Computed values

According to revPBE, Cu-site Pt (Pt_{Cu}) in WMoCuAl5 (P4/mmm) (1/4 substitution) (remark: doubtful: it includes the strain energy of another functional's geometry) has an energy of substitution of -0.08 eV. At the PBE level, a (11-20) slab of TiNbAlC (P-6m2) (7.6 Å slab) (remark: doubtful: it includes the strain energy of another functional's geometry) shows a surface energy γ of 2.55 J/m^2. According to PBE, Be3ZnSTe2Se (Cm) has an εs of 9.3. According to PBE, a (010) slab of HfTiO4 (hafnium titanate) (P2_1/m) (5.5 Å slab) (remark: doubtful: the cell's symmetry or starting geometry may have kept it from a lower structure) has a calculated bandgap of 3.59 eV. Experimentally, HfTiO4 (orthorhombic, Pbcn) has an optical gap of 3.42 eV (nanostructure, nanocrystalline sputtered film, allowed indirect transition, optical transmission). According to PBE, a (010) slab of InGaAl2N4 (Cm) (8.1 Å slab) (remark: doubtful: it includes the strain energy of another functional's geometry) has a surface energy γ of 1.60 J/m^2. At the PET-OMAD-S (machine-learned potential) level, IrCuAl2 (P4/mmm) shows a cell volume per atom of 13.1 Å³ per atom. According to PBEsol, LiAsSe2 (C2/m) has a formation enthalpy of -0.55 eV per atom. At the r²SCAN level, a neutral S monovacancy (V_{S}) in defect chalcopyrite zinc thiogallate (I-4) (35-atom supercell, referenced to the pure elements) shows a defect formation energy of 2.97 eV. According to r²SCAN, Al-site Si (Si_{Al}) in zinc blende aluminum arsenide (1/16 substitution) has an energy of substitution of 2.35 eV. According to LDA, Fe2Pt8CoNi5 (I-42m) (remark: doubtful: it includes the strain energy of another functional's geometry) has an E_mix (ref. FePt4Ni3 and FePt4Co3, both P-4m2) of -2.204 meV/atom. According to PET-OMat-S (machine-learned potential), a (001) slab of CoAl4 (I4/m) (7.5 Å slab) has a surface energy γ of 0.97 J/m^2. According to SevenNet-0 (machine-learned potential), InAlO3 (R3c) has a bulk modulus B of 161 GPa. At the PET-OMAD-S (machine-learned potential) level, a (001) slab of GeSiO4 (P2_1/c) (4.7 Å slab) shows a surface energy γ of 1.04 J/m^2. According to PBE, a (0001) film of SiO2 (about 7 Å thick, with Se for the outermost O) has an electron affinity of 4.06 eV. According to PBE, a neutral Li monovacancy (V_{Li}) (site 2 of 3) in Li5SbO5 (C2/m) (supercell of 33 atoms) has a cell spin magnetic moment of 1 μ_B and a largest atomic spin magnetic moment of 0.119 μ_B. According to r²SCAN, the (100) surface of Co3Pd (Imm2) (5.1 Å film) has a magnetic moment of 1.54 μB per atom. At the LDA level, a neutral P vacancy in CaCuP (P63/mmc) (24-atom cell) shows a DOS near EF (about ±0.4 eV) of 0.331 states/eV per atom. According to PBE, Ga7AsP3Sb3 (R3) has a bulk modulus B of 59 GPa. At the HSE06 level, SrTiO3 (strontium titanate) (P4mm) (biaxially strained by -0.8% in the (001) plane) shows a calculated largest energy gap near the Fermi level of 3.416 eV and a calculated occupied-unoccupied gap of 3.416 eV. Measurements on unstrained SrTiO3 (cubic perovskite, Pm-3m) find a band gap of 3.2 eV. At the r2SCAN+rVV10 level, a neutral Mn vacancy in MnS (R-3m) (28-atom cell) (remark: doubtful: the moment doesn't fit the electron count, so bands are partly filled on this k-mesh) shows a cell spin magnetic moment of 3.249 μ_B and a largest atomic spin magnetic moment of 4.277 μ_B. According to PBEsol, a (111) slab of face-centered cubic rhodium (10.9 Å slab) has a surface energy γ of 2.44 J/m^2. According to LDA, a sheet of HfSnTe4 has a vacuum work function of 5.35 eV. At the PBE+D3(BJ) level, a neutral Cs monovacancy (V_{Cs}) in α-cesium chloride (supercell of 32 atoms) (remark: doubtful: the moment doesn't fit the electron count, so bands are partly filled on this k-mesh) shows a cell spin magnetic moment of 0.791 μ_B and a largest atomic spin magnetic moment of 0.056 μ_B. According to PBE+D3(BJ), a (11-20) slab of MgZnO2 (P3m1) (9.9 Å slab) (remark: doubtful: it includes the strain energy of another functional's geometry) has a surface energy γ of 1.39 J/m^2.